First-principles data

1. YPt2(100) (Fd-3m) on top of CaO(100) (Fm-3m): r2SCAN+rVV10 (remark: this method failed a lab check: work of separation) work of separation 1.11 J/m²
2. Zr2Si(001) (I4/mcm) on top of NdPO4(001) (P2_1/c): r2SCAN+rVV10 (remark: this method failed a lab check: work of separation) work of separation 1.56 J/m²
3. TaSi2(10-11) (P6_422) on top of NbO2(101) (I4_1/a): r2SCAN+rVV10 (remark: this method failed a lab check: work of separation) work of separation 1.57 J/m²
4. Fddd TiSi2(010) on I-42d ZnSnAs2(110): r2SCAN+rVV10 (remark: this method failed a lab check: work of separation) work of separation 1.45 J/m²
5. TbTe(100) (Fm-3m) on top of Na3As(0001) (P6_3/mmc): r2SCAN+rVV10 (remark: this method failed a lab check: work of separation) work of separation 0.43 J/m²
6. Bi2O2Se(112) (I4/mmm) on top of InVO4(010) (Cmcm): r2SCAN+rVV10 work of separation 1.05 J/m², shortest distance across 2.21 Å, interface dipole -2.08 eV
7. Pb(001) on TiO2(001) (brookite structure): r2SCAN+rVV10 (remark: this method failed a lab check: a work of adhesion's change between two substrates) work of separation 0.45 J/m², work of adhesion (at most twice the metal's surface energy) 0.45 J/m², contact angle 92 degrees
8. Pnnm NiSb2(010) on Ia-3 Dy2O3(110): r2SCAN+rVV10 (remark: this method failed a lab check: work of separation) work of separation 1.17 J/m²
9. Lu2O3(110) (Ia-3) on top of BaSnF6(01-12) (R-3): r2SCAN+rVV10 work of separation 1.71 J/m², shortest distance across 2.00 Å, interface dipole -1.70 eV
10. PtSn(10-10) (P6_3/mmc) on top of CrSb(10-10) (P6_3/mmc): r2SCAN+rVV10 work of separation 2.34 J/m², shortest distance across 2.75 Å, contact potential -0.49 eV
11. CoSn(10-10) (P6/mmm) on top of AlInP2(001) (P-4m2) [zincblende (100)]: r2SCAN+rVV10 (remark: this method failed a lab check: work of separation) work of separation 1.75 J/m²
12. InNbO4(110) (P2/c) on top of SiC(110) (F-43m): r2SCAN+rVV10 work of separation 2.43 J/m², shortest distance across 1.68 Å, interface dipole -0.88 eV